Computed values

Calculations on a Fe_Pd center in A15 V3Pd (1/8 substitution) with PET-OMat-S (machine-learned potential) yield a ΔE_sub of -0.36 eV.

With PET-MAD-S 1.6+D3(BJ) (machine-learned potential), we obtain for monoclinic Bi8Se5STe6 [Pm] a formation energy of -0.39 eV/atom.